First-principles data

formula & symmetry & method & iron 3d occupation number per atom & centre of gravity of the occupied Fe 3d states with respect to the top of the valence band [eV] & silicon 3p occupation number per atom & arsenic 4s occupation number per atom & centre of gravity of the occupied As 4s states with respect to the top of the valence band [eV] & arsenic 4p occupation number per atom \\
\hline
FeSi$_{4}$As$_{4}$ & P1 & r2SCAN & 7.1 & -1.13 & 2.5 & 1.6 & -11.07 & 3.5 \\